First-principles data

Crystal  Space group  Method  Result
PuCr2Na3S6  C2/m  r²SCAN  m_e*[010] 1.1 m_0; electron effective mass along an axis tilted 7 degrees from [101] 1.2 m_0; electron effective mass along an axis tilted 2 degrees from [10−1] 3.7 m_0
Ag2Nb4O7(SeO3)4  P-1  r²SCAN  effective electron mass at 12° to the c direction 0.74 m_0; electron effective mass along an axis tilted 25 degrees from [11−1] 1.8 m_0; effective mass of electrons at an angle of 14° to the normal of the (100) plane 4.2 m_0
UTe2I2  C2/m  r²SCAN+rVV10  electron effective mass along an axis tilted 7 degrees from [101] 3.9 m_0; electron effective mass along an axis tilted 6 degrees from [10−1] 12 m_0; m_e*[010] 46 m_0
Ca2KCs2Br7  I4/mmm  r²SCAN+rVV10  m_e* in the ab plane 0.38 m_0; effective electron mass in the c direction 0.41 m_0
WCd2MgO6  P21/c  r²SCAN  effective electron mass at 2° to the c direction 0.75 m_0; effective mass of electrons at an angle of 2° to the normal of the (100) plane 1.0 m_0; m_e*[010] 1.4 m_0
SrAg2Cs2Br6  C2/m  r²SCAN+rVV10  electron effective mass in a direction tilted 7 degrees from the perpendicular to the ab plane 0.49 m_0; electron effective mass perpendicular to that direction 0.37 m_0
Rb2S2 (dirubidium disulfide)  Immm  r²SCAN+rVV10  m_e*[010] 0.43 m_0; effective electron mass in the a direction 0.91 m_0; effective electron mass in the c direction 1.2 m_0
Cs2SeCl2F4  I4/mmm  r²SCAN+rVV10  m_e* in the ab plane 42 m_0; effective electron mass in the c direction 0.24 m_0